Computed values

Calculations on the carbon-gold pair (C_i–Au_Si) in diamond cubic silicon in No. 227 (spin magnetic moments of 1 and 0 μB in charge states 0 and -1, respectively) with HSE06 (remark: the spin is unsure; the same atoms are lower as another defect; may be a broken-symmetry spin state; from an extrapolated curve; such barriers missed their lab check, and real ones can be far lower) yield a classical capture barrier from the configuration-coordinate curves (electron capture at charge 0) of 0.57 eV. Calculations on a silicon monovacancy in zircon (ZrSiO4) (overall spin moment 0 μB when the defect charge is -2, 1 μB when it is -3, metastable arrangement when it is -2) with r²SCAN (remark: one charge is never the lowest (negative U); a lower electronic state was found; the carrier changes its orbital on the way; one vibration describes it poorly; from an extrapolated curve; such barriers missed their lab check, and real ones can be far lower) yield a classical capture barrier from the configuration-coordinate curves (electron capture at charge -2) of 0.03 eV. With DD-r2SCAN, we obtain for the lithium-titanium pair (Li_i–Ti_Hf) in monoclinic hafnium oxide (spin magnetic moments of 0 and 1 μB in charge states +1 and 0, respectively) (remark: the host also self-traps holes; such barriers missed their lab check, and real ones can be far lower) a classical capture barrier from the configuration-coordinate curves (hole capture at charge 0) of 2.37 eV and a Marcus capture barrier (hole capture at charge 0) of 1.48 eV. With DD-r2SCAN, we obtain for a silicon-for-aluminum substitution in α-alumina in No. 167 (spin magnetic moments of 1 and 0 μB in charge states -2 and -3, respectively) (remark: one vibration describes it poorly; such barriers missed their lab check, and real ones can be far lower) a classical capture barrier from the configuration-coordinate curves (electron capture at charge -2) of 0.21 eV and a Marcus capture barrier (electron capture at charge -2) of 0.15 eV.